First-principles data

With r²SCAN, we obtain for Pd2Lu7Te2 [Imm2] a D_calc of 10.05 g/cc, an energy relative to competing phases of -12 meV per atom, a cohesive energy of 4.79 eV per atom and a density of states at the Fermi level of 0.77 per eV per atom. With r²SCAN, we obtain for ZrHf5N6 [P-3m1] a D_calc of 12.50 g/cc, an energy relative to competing phases of 139 meV per atom, a cohesive energy of 7.32 eV per atom and a density of states at the Fermi level of 0.30 per eV per atom. With r2SCAN+rVV10, we obtain for KC4ON3H2 [P21/c] a modulus of rigidity (G) of 6 GPa and an elastic modulus (E) of 18 GPa. Calculations on Ni6YGe4 [P-6m2] with r²SCAN yield a mean atomic volume of 13.5 Å^3/atom. With the study of a defect in DD-RSH-CAM (in r2SCAN's lattice), we obtain for a B_Ge center in ordered Ge0.5Si0.5O2 [P3121] a DD-RSH-CAM donor ionization energy of 6.83 eV, an E_A − E_VBM of the defect (DD-RSH-CAM) of 4.29 eV and a DD-RSH-CAM depth of the defect's deepest level from the nearer band edge of 4.29 eV. With r²SCAN, we obtain for Pt15Sc16WO56 [R-3m] a D_calc of 8.15 g/cc, an energy relative to competing phases of 36 meV per atom and a cohesive energy of 5.79 eV per atom. With r²SCAN, we obtain for BaGe4O9 [P321] a compression modulus of 99 GPa. Calculations on Ba2In2O5 (barium indate) [Ima2] with G0W0 from r2SCAN (with r2SCAN's spin-orbit coupling added) yield a smallest direct bandgap in single-shot GW (G₀W₀) with spin–orbit effects of 2.57 eV and a calculated energy of the minimum direct gap above E_g in G₀W₀ with SO coupling of 0.00 eV.